Calculations on Cu3Au-type VIr₃ (at 3 GPa) with HSE12+SOC yield a DOS within ~0.2 eV of EF of 0.302 states/eV per atom and an average vF of 6.724 10⁵ m/s.

With DFT (LDA), we obtain for V₆MoRh in Cmmm a DOS within ~0.2 eV of EF of 0.759 states/eV per atom.

With DFT (r2SCAN), we obtain for δ′-dititanium nitride in I4₁/amd (+2% biaxial strain in the (001) plane, other dimensions held) a DOS within ~0.2 eV of EF of 0.450 states/eV per atom, an elastic strain energy of 15.66 meV/atom and a mean biaxial stress (tension positive) of 9.411 GPa.

Calculations on LuGeBi in Cmcm (on the lattice of YGeBi) with hybrid DFT (HSE06) yield a DOS within ~0.2 eV of EF of 0.333 states/eV per atom.